Computed values

Q: What does r2SCAN meta-GGA give for wurtzite AlN with Si on 4.17% of the cation sites and C on 4.17% of the anion sites (stress-free, one quasi-random Al46Si2C2N46 cell, uniform polarization reversal through the layered hexagonal structure) (remark: not checked against measurements)?
A: The ferroelectric switching barrier is 256.2 meV per formula unit, the energy of the switched state relative to the initial state, with the dopant sites unchanged is 0.9 meV per formula unit and the ½ΔP on switching, c-axis component is 136.4 μC/cm².

Q: What does DFT-LDA give for HfO$_{2}$:Er (Pca2₁, 6.25% cation-site substitution, 1.56% of O sites vacant for charge balance) (ε = 0% (biaxial), (001) film, Hf$_{30}$Er$_{2}$O$_{63}$ SQS supercell, uniform P reversal, oxygen moving across the cation planes via a Pbcm structure) (remark: not checked against measurements)?
A: The ferroelectric switching barrier is 165.5 meV per formula unit, the energy of the switched state relative to the initial state, with the dopant sites unchanged is 2.6 meV per formula unit and the ½ΔP on switching, c-axis component is 66.9 μC/cm².

Task: estimate the HSE06 on r²SCAN+rVV10 geometries result for Hf$_{0.5}$Zr$_{0.5}$O$_{2}$:Sc (Pca2₁, 12.5% cation-site substitution, 3.12% of O sites vacant for charge balance) ((111) thin film, in-plane biaxial strain 0%, one Hf$_{14}$Zr$_{14}$Sc$_{4}$O$_{62}$ quasirandom supercell, homogeneous ferroelectric switching along the polar/spacer layer-exchange path) (remark: not checked against measurements).
Answer: ferroelectric switching barrier 37.8 meV per formula unit

Task: estimate the r²SCAN+rVV10 result for wurtzite Zn0.67Mg0.33O with Sc on 4.17% of the cation sites and compensating vacancies on 2.08% of the cation sites (stress-free, one quasi-random Zn29Mg16Sc2O48 cell, uniform polarization reversal through the layered hexagonal structure) (remark: not checked against measurements).
Answer: ferroelectric switching barrier 24.8 meV per formula unit and energy of the switched state relative to the initial state, with the dopant sites unchanged 0.1 meV per formula unit

Task: estimate the HSE06 on r²SCAN+rVV10 geometries result for Hf$_{0.5}$Zr$_{0.5}$O$_{2}$:Sr (Pca2₁, 3.12% cation-site substitution, 1.56% of O sites vacant for charge balance) ((001) thin film, in-plane biaxial strain 0%, one Zr$_{16}$Hf$_{15}$SrO$_{63}$ quasirandom supercell, homogeneous ferroelectric switching along the polar/spacer layer-exchange path) (remark: not checked against measurements).
Answer: ferroelectric switching barrier 54.5 meV per formula unit

Task: estimate the GGA-PBEsol result for cation-substituted wurtzite AlN with 25 Mg and 25 Zr atoms per 100 cation sites and the dopants filling neighboring c-plane layers one at a time (no applied stress, Al$_{24}$Mg$_{12}$Zr$_{12}$N$_{48}$ supercell, polarization reversed uniformly by way of the layered hexagonal phase) (remark: not checked against measurements).
Answer: ferroelectric switching barrier 38.7 meV per formula unit, energy of the switched state relative to the initial state, with the dopant sites unchanged 0.0 meV per formula unit and ½ΔP on switching, c-axis component 116.1 μC/cm²

Task: estimate the GGA-PBEsol result for V- and N-doped o-ZrO$_{2}$ (Pca2₁), V on 12.5% of cation sites and N on 6.25% of anion sites (fully relaxed, one Zr$_{28}$V$_{4}$O$_{60}$N$_{4}$ SQS, lowest unconstrained polarization switching pathway found for 32 f.u.) (remark: not checked against measurements; the polar phase is strongly distorted; a more distorted form of the stress-free polar phase is lower; its saddle is one of uniform reversal).
Answer: ferroelectric switching barrier 18.7 meV per formula unit

Q: What does HSE06 on r²SCAN+rVV10 geometries give for Be-Ti co-doped wurtzite AlN with 16.7% Be and 16.7% Ti on the cation sites (zero stress, one Al$_{32}$Be$_{8}$Ti$_{8}$N$_{48}$ SQS supercell, coherent switching path through the planar layered-hexagonal structure) (remark: not checked against measurements)?
A: The ferroelectric switching barrier is 136.8 meV per formula unit.

Q: What does r²SCAN+rVV10 give for ZrO$_{2}$:Lu (Pca2₁, 6.25% cation-site substitution, 1.56% of O sites vacant for charge balance) ((001) thin film, in-plane biaxial strain 0%, one Zr$_{30}$Lu$_{2}$O$_{63}$ quasirandom supercell, homogeneous ferroelectric switching along the polar/spacer layer-exchange path) (remark: not checked against measurements)?
A: The ferroelectric switching barrier is 35.3 meV per formula unit, the energy of the switched state relative to the initial state, with the dopant sites unchanged is 13.8 meV per formula unit and the ½ΔP on switching, c-axis component is 48.5 μC/cm².

Q: What does DFT-LDA give for Zn-Mo co-doped wurtzite GaN with 37.5% Zn and 12.5% Mo on the cation sites (fully relaxed, one Ga$_{24}$Zn$_{18}$Mo$_{6}$N$_{48}$ SQS, lowest unconstrained polarization switching pathway found for 48 f.u.) (remark: not checked against measurements; a structure has almost no gap, so the k-mesh may be too coarse; sensitive to the k-mesh or electronic state)?
A: The ferroelectric switching barrier is 81.3 meV per formula unit.

Task: estimate the r²SCAN+rVV10 result for ferroelectric Pca21-phase ZrO$_{2}$ with uncompensated V_O (3.12% of O sites) ((001) orientation, 0% equibiaxial strain, Zr$_{32}$O$_{62}$ simulation cell, homogeneous P reversal via polar/spacer layer role exchange) (remark: not checked against measurements).
Answer: ferroelectric switching barrier 45.5 meV per formula unit, energy of the switched state relative to the initial state, with the dopant sites unchanged 14.0 meV per formula unit and ½ΔP on switching, c-axis component 54.9 μC/cm²

Task: estimate the r2SCAN meta-GGA result for HfO$_{2}$:La (Pca2₁, 6.25% cation-site substitution, 1.56% of O sites vacant for charge balance) (ε = -3% (biaxial), (001) film, Hf$_{30}$La$_{2}$O$_{63}$ SQS supercell, uniform P reversal, oxygen moving across the cation planes via a Pbcm structure) (remark: not checked against measurements).
Answer: ferroelectric switching barrier 126.5 meV per formula unit, energy of the switched state relative to the initial state, with the dopant sites unchanged 6.2 meV per formula unit and ½ΔP on switching, c-axis component 64.7 μC/cm²

Q: What does GGA-PBEsol give for Hf$_{0.5}$Zr$_{0.5}$O$_{2}$:Al (Pca2₁, 6.25% cation-site substitution, 1.56% of O sites vacant for charge balance) (film orientation (001), biaxial strain +1%, one Hf$_{15}$Zr$_{15}$Al$_{2}$O$_{63}$ SQS, switching path: uniform, via tetragonal) (remark: not checked against measurements; the tetragonal structure is distorted)?
A: The ferroelectric switching barrier is 39.6 meV per formula unit, the energy of the switched state relative to the initial state, with the dopant sites unchanged is 31.0 meV per formula unit and the ½ΔP on switching, c-axis component is 41.0 μC/cm².

Task: estimate the HSE06 on r²SCAN+rVV10 geometries result for Mg-Ti co-doped wurtzite AlN with 8.33% Mg and 8.33% Ti on the cation sites (uniform switching path through layered-hexagonal, (0001) film, ε$_{biax}$ = -2%, one quasirandom Al$_{40}$Mg$_{4}$Ti$_{4}$N$_{48}$ cell) (remark: not checked against measurements).
Answer: ferroelectric switching barrier 472.5 meV per formula unit

Q: What does r2SCAN meta-GGA give for Mg-Hf co-doped wurtzite GaN with 16.7% Mg and 16.7% Hf on the cation sites (film orientation (0001), 0% biaxial strain, single quasi-random Ga$_{32}$Mg$_{8}$Hf$_{8}$N$_{48}$ supercell, lowest unconstrained path located for switching 48 formula units) (remark: not checked against measurements)?
A: The ferroelectric switching barrier is 84.6 meV per formula unit.

Task: estimate the r2SCAN meta-GGA result for ZrO$_{2}$:Zn (Pca2₁, 3.12% cation-site substitution, 1.56% of O sites vacant for charge balance) (film orientation (001), -2% biaxial strain, single quasi-random Zr$_{31}$ZnO$_{63}$ supercell, lowest unconstrained path located for switching 32 formula units) (remark: not checked against measurements; the path passes a structure below both polar states).
Answer: ferroelectric switching barrier 26.2 meV per formula unit

Q: What does GGA-PBEsol give for charge-compensated Al/Gd co-doped polar orthorhombic Hf$_{0.5}$Zr$_{0.5}$O$_{2}$ (Pca2_1) with Al on 3.12% and Gd on 3.12% of cation sites and vacancies on 1.56% of O sites (zero stress, one Hf$_{15}$Zr$_{15}$AlGdO$_{63}$ SQS supercell, coherent switching path through the t-phase) (remark: not checked against measurements)?
A: The ferroelectric switching barrier is 39.0 meV per formula unit, the energy of the switched state relative to the initial state, with the dopant sites unchanged is 9.0 meV per formula unit and the ½ΔP on switching, c-axis component is 48.0 μC/cm².

Task: estimate the r²SCAN+rVV10 result for Ga-Y co-doped wurtzite AlN with 12.5% Ga and 12.5% Y on the cation sites (zero stress, one Al$_{36}$Ga$_{6}$Y$_{6}$N$_{48}$ SQS supercell, coherent switching path through the planar layered-hexagonal structure) (remark: not checked against measurements).
Answer: ferroelectric switching barrier 243.8 meV per formula unit and energy of the switched state relative to the initial state, with the dopant sites unchanged -1.8 meV per formula unit

Q: What does GGA-PBEsol give for Sc- and H-doped o-ZrO$_{2}$ (Pca2₁), Sc on 6.25% of cation sites and H on 3.12% of anion sites (stress-free, one Zr$_{30}$Sc$_{2}$O$_{62}$H$_{2}$ SQS, homogeneous ferroelectric reversal, oxygen shifting across the cation planes via the Pbcm phase) (remark: not checked against measurements)?
A: The ferroelectric switching barrier is 127.7 meV per formula unit, the energy of the switched state relative to the initial state, with the dopant sites unchanged is -0.1 meV per formula unit and the ½ΔP on switching, c-axis component is 65.2 μC/cm².

Q: What does HSE06 on r²SCAN+rVV10 geometries give for polar orthorhombic (Pca21) HfO$_{2}$ with N on 3.12% of the anion sites and H on 3.12% of the anion sites (mechanically free Hf$_{32}$O$_{60}$N$_{2}$H$_{2}$ cell, single-domain switching by way of Pbcm, oxygen traversing the cation layers) (remark: not checked against measurements)?
A: The ferroelectric switching barrier is 188.0 meV per formula unit.

Task: estimate the r2SCAN meta-GGA result for P-doped wurtzite AlN (2.08% anion substitution) (zero stress, Al$_{48}$PN$_{47}$ supercell, lowest-energy unconstrained polarization switching path found for 48 formula units) (remark: not checked against measurements).
Answer: ferroelectric switching barrier 85.8 meV per formula unit

Task: estimate the HSE06 on r²SCAN+rVV10 geometries result for polar orthorhombic (Pca21) ZrO2 with Ba on 6.25% of the cation sites and Nb on 12.5% of the cation sites (stress-free, one quasi-random Zr26Nb4Ba2O64 cell, lowest unconstrained path found for polarization reversal in 32 formula units) (remark: not checked against measurements).
Answer: ferroelectric switching barrier 0.8 meV per formula unit

Task: estimate the GGA-PBEsol result for Mg-Hf co-doped wurtzite AlN with 8.33% Mg and 8.33% Hf on the cation sites (film orientation (0001), +3% biaxial strain, single quasi-random Al$_{40}$Mg$_{4}$Hf$_{4}$N$_{48}$ supercell, lowest unconstrained path located for switching 48 formula units) (remark: not checked against measurements).
Answer: ferroelectric switching barrier 61.7 meV per formula unit

Task: estimate the r2SCAN meta-GGA result for HfO$_{2}$:In (Pca2₁, 6.25% cation-site substitution, 1.56% of O sites vacant for charge balance) ((111) thin film, in-plane biaxial strain -2%, one Hf$_{30}$In$_{2}$O$_{63}$ quasirandom supercell, homogeneous ferroelectric switching along the polar/spacer layer-exchange path) (remark: not checked against measurements).
Answer: ferroelectric switching barrier 46.9 meV per formula unit, energy of the switched state relative to the initial state, with the dopant sites unchanged 13.5 meV per formula unit and ½ΔP on switching, c-axis component 51.4 μC/cm²

Q: What does r2SCAN meta-GGA give for polar orthorhombic (Pca21) Hf0.25Zr0.75O2 with Ge on 3.12% of the cation sites (stress-free, one quasi-random Zr24Hf7GeO64 cell, lowest unconstrained path found for polarization reversal in 32 formula units) (remark: not checked against measurements)?
A: The ferroelectric switching barrier is 23.4 meV per formula unit.

Task: estimate the HSE06 on r²SCAN+rVV10 geometries result for Mg-Ge co-doped wurtzite AlN with 4.17% Mg and 4.17% Ge on the cation sites (fully relaxed, one Al$_{44}$Mg$_{2}$Ge$_{2}$N$_{48}$ SQS, lowest unconstrained polarization switching pathway found for 48 f.u.) (remark: not checked against measurements).
Answer: ferroelectric switching barrier 87.9 meV per formula unit

Q: What does DFT-LDA give for ZrO$_{2}$:Be (Pca2₁, 3.12% cation-site substitution, 1.56% of O sites vacant for charge balance) (ε = +2% (biaxial), (001) film, Zr$_{31}$BeO$_{63}$ SQS supercell, uniform P reversal, oxygen moving across the cation planes via a Pbcm structure) (remark: not checked against measurements)?
A: The ferroelectric switching barrier is 126.9 meV per formula unit, the energy of the switched state relative to the initial state, with the dopant sites unchanged is 13.3 meV per formula unit and the ½ΔP on switching, c-axis component is 71.8 μC/cm².

Task: estimate the HSE06 on r²SCAN+rVV10 geometries result for Zr-doped wurtzite AlN with Zr on 6.25% of cation sites and charge-compensating vacancies on 2.08% of cation sites (uniform switching path through layered-hexagonal, (0001) film, ε$_{biax}$ = +3%, one quasirandom Al$_{44}$Zr$_{3}$N$_{48}$ cell) (remark: not checked against measurements).
Answer: ferroelectric switching barrier 140.1 meV per formula unit

Q: What does DFT-LDA give for As-doped wurtzite AlN (8.33% anion substitution) (no applied stress, Al$_{48}$N$_{44}$As$_{4}$ supercell, polarization reversed uniformly by way of the layered hexagonal phase) (remark: not checked against measurements)?
A: The ferroelectric switching barrier is 326.0 meV per formula unit, the energy of the switched state relative to the initial state, with the dopant sites unchanged is 0.0 meV per formula unit and the ½ΔP on switching, c-axis component is 126.6 μC/cm².

Q: What does DFT-LDA give for polar orthorhombic (Pca21) Hf0.5Zr0.5O2 with La on 3.12% of the cation sites, Gd on 3.12% of the cation sites and compensating vacancies on 1.56% of the O sites (stress-free, one quasi-random Hf15Zr15LaGdO63 cell, lowest unconstrained path found for polarization reversal in 32 formula units) (remark: not checked against measurements)?
A: The ferroelectric switching barrier is 31.9 meV per formula unit.

Q: What does HSE06 on r²SCAN+rVV10 geometries give for polar orthorhombic (Pca21) HfO2 with uncompensated vacancies on 3.12% of the O sites ((111) film at 0% biaxial strain, Hf32O62 cell, uniform polarization reversal with the polar and spacer layers swapping roles) (remark: not checked against measurements; may be too low, as this method's own top may lie elsewhere; another path to the same state is lower)?
A: The ferroelectric switching barrier is 68.6 meV per formula unit.

Q: What does DFT-LDA give for HfO$_{2}$:Ti (Pca2₁, Ti on 12.5% of cation sites) (film orientation (001), -2% biaxial strain, single quasi-random Hf$_{28}$Ti$_{4}$O$_{64}$ supercell, lowest unconstrained path located for switching 32 formula units) (remark: not checked against measurements; the path passes a structure below both polar states)?
A: The ferroelectric switching barrier is 24.0 meV per formula unit.